DFT results

PET-OMat-S (machine-learned potential) gives AgNi$_2$Pt$_4$ [Imm2, No. 44] a volume of 14.7 Å³ per atom. r2SCAN predicts that CrRu3 [Pm-3m] (on the lattice of CrCo3) has a density of states within about 0.2 eV of the Fermi level of 0.787 states/eV per atom, a mean Fermi velocity of 5.889 10⁵ m/s, a shear modulus (Hill average) of 349.7 GPa, a Young's modulus (Hill average) of 928.1 GPa, an elastic constant C11 of 1157 GPa and an elastic constant C12 of 763.1 GPa. HSE06 predicts that Au$_2$LaPt [C2/c, No. 15] (pressure: 1.5 GPa) has a density of states within about 0.2 eV of the Fermi level of 0.305 states/eV per atom. MEAM (force field) predicts that A15 PtV$_3$ (uniaxial ε_[111] = -3%, ε$_⊥$ = 0) has an energy relative to the unstrained cell of 11.42 meV/atom and a uniaxial stress, positive in tension of -8.947 GPa.